First-principles data

HSE06 predicts that near-interface N_O in an a-Al2O3/a-InGaZn4O7 stack (2.3 Å deep in the a-Al2O3 layer measured from interface 1, bonded to 4 Al) (remark: one site in one model) has a spin-only total magnetic moment of the supercell, charge state -1 of 0.00 Bohr magnetons, a d(N–Al), shortest bond of the N atom, q = -1 of 1.807 Å and an IAO partial charge on N (charge state -1) of -1.16 e. HSE06 predicts that an O vacancy with added H near the interface of SiO2 on the polar faces of 4H-SiC (model 3) (0.8 Å into the amorphous SiO2 from interface 1, the Si face, (0001), of 4H-SiC against SiO2) (remark: one site in one model; the passivant doesn't stay bonded at the defect) has a spin-only total magnetic moment of the supercell, charge state +2 of 1 Bohr magnetons, a d(H–O), shortest bond of the H atom, q = +2 of 0.991 Å, an IAO partial charge on H (charge state +2) of 0.42 e and a Hirshfeld spin moment of the Si atom carrying the most spin, charge state +2 of 0.24 Bohr magnetons.